Computed values

| compound | space group | case | method | remark | IP [eV] |
|---|---|---|---|---|---|
| TlCoCl3(10-10) surface | No. 194 | 5.9 Å film | DFT-HSE06 | doubtful: this k-mesh is coarse for a metal | 7.1 |